DFT results

K4NaF6 [R-3c, #167]; r2SCAN meta-GGA; DOS at E_F: 0.93 per eV per atom
CeGdS3 [Pnma, #62]; r2SCAN meta-GGA; magnetic moment on the cerium atom: 0.97 μ_B
Lu2Mo4O15 [P21/c, #14]; r2SCAN meta-GGA; 5d-projected electron count per Lu site in the occupied bands: 1.1; band center ε_5d − E_VBM of occupied Lu states: -2.75 eV; 4f-projected electron count per Lu site in the occupied bands: 14; band center ε_4f − E_VBM of occupied Lu states: -1.37 eV; 4d-projected electron count per Mo site in the occupied bands: 3.4; band center ε_4d − E_VBM of occupied Mo states: -3.63 eV
CaIn2Sb2 [P63/mmc, #194]; r2SCAN+rVV10; magnitude of e²qQ/h at the In site: 165 MHz; position of the highest-frequency peak in the indium NQR spectrum: 27.5 MHz; V_zz(Sb): -8.01 ×10²¹ V/m²; antimony electric field gradient (EFG) asymmetry parameter: 0.00; magnitude of e²qQ/h at the Sb site: 105 MHz; position of the highest-frequency peak in the antimony NQR spectrum: 31.6 MHz
Sc6CuC4 [Cmcm, #63]; r2SCAN meta-GGA; V_zz(Cu): -5.23 ×10²¹ V/m²; copper electric field gradient (EFG) asymmetry parameter: 0.96; magnitude of e²qQ/h at the Cu site: 27.8 MHz; position of the highest-frequency peak in the copper NQR spectrum: 15.9 MHz
Cu2TiSn [Pmmn, #59]; r2SCAN meta-GGA; 3d-projected electron count per Cu site in the occupied bands: 9.7; barycentre of the filled part of the Cu 3d band referenced to the Fermi energy: -3.39 eV; 3d-projected electron count per Ti site in the occupied bands: 3.0; barycentre of the filled part of the Ti 3d band referenced to the Fermi energy: -1.68 eV; 5s-projected electron count per Sn site in the occupied bands: 1.4; barycentre of the filled part of the Sn 5s band referenced to the Fermi energy: -8.41 eV
Au6GaSn2 [C2/m, #12]; r2SCAN meta-GGA; DOS at E_F: 0.29 per eV per atom
CuSnSbTe3 [P21/m, #11]; r2SCAN+rVV10; Cu–Cu nearest-neighbor distance: 2.48 Å; nearest-neighbour bond length d(Cu–Te): 2.58 Å; nearest-neighbour bond length d(Sb–Te): 2.95 Å; nearest-neighbour bond length d(Sn–Te): 3.02 Å
Ti2Ta [P-1]; r2SCAN meta-GGA; average Bader charge of Ti: 0.40 e; average Bader charge of Ta: -0.81 e
Hg3VTe2F6 [C2/m, #12]; r2SCAN+U; valence-band hole effective mass at an angle of 2° to a: 4.3 m_e; hole effective mass along the b axis: 10 m_e
Na3CeBr6 [C2, #5]; r2SCAN+U; formation energy per atom: -2.0 eV per atom
Zr6PdTe2 [P-62m, #189]; r2SCAN meta-GGA; DOS at E_F: 0.50 per eV per atom
CsYP4O12 [P21/c, #14]; r2SCAN meta-GGA; electron effective mass along a direction 4° from [001]: 0.56 m_e; b-axis electron effective mass: 0.58 m_e; electron effective mass m* along a direction tilted 4° from the reciprocal axis a*: 0.59 m_e
MgHfRhGa [F-43m]; HSE06 hybrid DFT; calculated E_gap: 0.0 eV
PbInCl3 [R-3, #148]; r2SCAN shifted to the HSE06 gap + SOC; ordinary refractive index at 589 nm: 2.29; index of refraction for c-polarized light (589 nm): 2.44
Hf3Cu2Al7 [R-3m, #166]; r2SCAN meta-GGA; 5d-projected electron count per Hf site in the occupied bands: 3.2; barycentre of the filled part of the Hf 5d band referenced to the Fermi energy: -2.32 eV; 3d-projected electron count per Cu site in the occupied bands: 9.7; barycentre of the filled part of the Cu 3d band referenced to the Fermi energy: -4.54 eV; 3p-projected electron count per Al site in the occupied bands: 2.4; barycentre of the filled part of the Al 3p band referenced to the Fermi energy: -4.35 eV